First-principles data

- W₃Te₂Se₄ [No. 187], antisite Te on the W sublattice, position 1a, x/a = 0, y/b = 0, z/c = 0: DD-RSH-CAM (remark: further charges may be stable) transition level above valence band (-1/-2) 1.00 eV, transition level below conduction band (-1/-2) 0.13 eV